DFT (r2SCAN) run on Li2Ca2(CO3)3 (R3) finished: density = 2.53 g/cm³, energy relative to competing phases = 34 meV per atom, E_coh = 5.73 eV atom⁻¹